Computed values

Within r²SCAN+U, ScMo(BO₃)₂ in R-3, No. 148 (temperature: 300) is found to have a four-phonon contribution to the total scattering rate of heat-carrying phonons at 300 K (BTE, r2SCAN+U) of 3.4 % and a Λ50 (r2SCAN+U phonon BTE, 300 K) of 59.0 nm.

MgNiO₂ in R-3m, No. 166 (temperature: 300) was studied in r²SCAN+U, where its four-phonon contribution to the total scattering rate of heat-carrying phonons at 300 K (BTE, r2SCAN+U) equals 5.9 %, its Λ50 (r2SCAN+U phonon BTE, 300 K) equals 44.2 nm and its enhancement of lattice thermal conductivity by isotopic purification at 300 K (r2SCAN+U) equals 6.1 %.

BaMoO₄ in P2₁/c, No. 14 was studied in r²SCAN+U, where its four-phonon contribution to the total scattering rate of heat-carrying phonons at 300 K (BTE, r2SCAN+U) equals 24.4 %.

Within r²SCAN+U, W3O8 in P21 (temperature: 300) is found to have a four-phonon contribution to the total scattering rate of heat-carrying phonons at 300 K (BTE, r2SCAN+U) of 33.5 % and a Λ50 (r2SCAN+U phonon BTE, 300 K) of 1.9 nm.

Within r²SCAN+U, RhWO4 in Cmmm (temperature: 300) is found to have a four-phonon contribution to the total scattering rate of heat-carrying phonons at 300 K (BTE, r2SCAN+U) of 6.0 % and a Λ50 (r2SCAN+U phonon BTE, 300 K) of 63.2 nm.

Within r²SCAN+U, Na₂VO₃ in Cmc2₁, No. 36 (temperature: 300) is found to have a four-phonon contribution to the total scattering rate of heat-carrying phonons at 300 K (BTE, r2SCAN+U) of 17.4 % and a Λ50 (r2SCAN+U phonon BTE, 300 K) of 5.3 nm.

Within r²SCAN+U, BaCr₂VO₆ in Cmc2₁, No. 36 (temperature: 300) is found to have a four-phonon contribution to the total scattering rate of heat-carrying phonons at 300 K (BTE, r2SCAN+U) of 4.2 % and a Λ50 (r2SCAN+U phonon BTE, 300 K) of 14.7 nm.

Cu₃Fe₄AuO₈ in R-3m, No. 166 (temperature: 300, grain: 50) was studied in r²SCAN+U, where its four-phonon contribution to the total scattering rate of heat-carrying phonons at 300 K (BTE, r2SCAN+U) equals 18.5 %, its Λ50 (r2SCAN+U phonon BTE, 300 K) equals 73.9 nm and its ratio of polycrystalline (50 nm grains) to single-crystal lattice thermal conductivity at 300 K in r2SCAN+U equals 50 %.

Within r²SCAN+U, NiMo(BO3)2 in R-3 (temperature: 300) is found to have a four-phonon contribution to the total scattering rate of heat-carrying phonons at 300 K (BTE, r2SCAN+U) of 3.3 %, a Λ50 (r2SCAN+U phonon BTE, 300 K) of 53.1 nm and an enhancement of lattice thermal conductivity by isotopic purification at 300 K (r2SCAN+U) of 4.1 %.

Within r²SCAN+U, NaMn₂FeO₆ in C2/m, No. 12 (temperature: 300) is found to have a four-phonon contribution to the total scattering rate of heat-carrying phonons at 300 K (BTE, r2SCAN+U) of 14.1 % and a Λ50 (r2SCAN+U phonon BTE, 300 K) of 22.9 nm.

ordered W₀.₅Mo₀.₅O₂ in Cmmm, No. 65 (temperature: 300) was studied in r²SCAN+U, where its four-phonon contribution to the total scattering rate of heat-carrying phonons at 300 K (BTE, r2SCAN+U) equals 3.6 %, its Λ50 (r2SCAN+U phonon BTE, 300 K) equals 75.4 nm and its enhancement of lattice thermal conductivity by isotopic purification at 300 K (r2SCAN+U) equals 3.2 %.

Ag₄Mn₃O₈ in P4₁2₁2, No. 92 (temperature: 300) was studied in r²SCAN+U, where its four-phonon contribution to the total scattering rate of heat-carrying phonons at 300 K (BTE, r2SCAN+U) equals 11.9 % and its Λ50 (r2SCAN+U phonon BTE, 300 K) equals 1.1 nm.